Formula, Symmetry, Case, Theory, Result
NbWSe4, P-6m2, -, WC, average DOS within approximately ±0.2 eV of the Fermi level 0.462 states/eV per atom
CdVO3, Pm-3m, 12 GPa, DFT-r2SCAN, average DOS within approximately ±0.2 eV of the Fermi level 0.331 states/eV per atom
Sr2CuO2Br2, I4/mmm, -, PBE+D3(BJ), average DOS within approximately ±0.2 eV of the Fermi level 0.129 states/eV per atom
In2B3Sb5, R3m, -, DFT-PBEsol, average DOS within approximately ±0.2 eV of the Fermi level 0.445 states/eV per atom
VHfTaS6, P3m1, uniaxial [1-100] strain of +2%, DFT-PBE, average DOS within approximately ±0.2 eV of the Fermi level 0.347 states/eV per atom; near-E_F spin polarization 43.41 %; maximum local spin moment 1.435 Bohr magnetons
NdAu2Ge2, I4/mmm, with the lattice vectors of NdAu2Si2, rSCAN, average DOS within approximately ±0.2 eV of the Fermi level 0.758 states/eV per atom; near-E_F spin polarization 64.99 %; maximum local spin moment 2.880 Bohr magnetons
Cd2FeClBr5, P3m1, -2.25% biaxial strain in the (0001) plane, DFT (LDA), average DOS within approximately ±0.2 eV of the Fermi level 0.554 states/eV per atom; near-E_F spin polarization -100 %; maximum local spin moment 3.348 Bohr magnetons
TaNbNi6, Pmm2, -0.75% (100) biaxial strain, DFT-PBE, average DOS within approximately ±0.2 eV of the Fermi level 0.640 states/eV per atom; E_strain 1.857 meV per atom; mean in-plane normal stress in the tension-positive convention -3.095 GPa
eta-AuSn4, Ccce, -, DFT-PBE, average DOS within approximately ±0.2 eV of the Fermi level 0.454 states/eV per atom
Co4SiGe, P-6m2, -, DFT-PBEsol, average DOS within approximately ±0.2 eV of the Fermi level 0.980 states/eV per atom
CoNiIn, P3m1, +1% (0001) biaxial strain, DFT-PBE, average DOS within approximately ±0.2 eV of the Fermi level 0.969 states/eV per atom; near-E_F spin polarization -46.10 %; maximum local spin moment 1.089 Bohr magnetons
AuCuSn8, C222, +1% biaxial strain in the (001) plane, DFT-PBEsol, average DOS within approximately ±0.2 eV of the Fermi level 0.460 states/eV per atom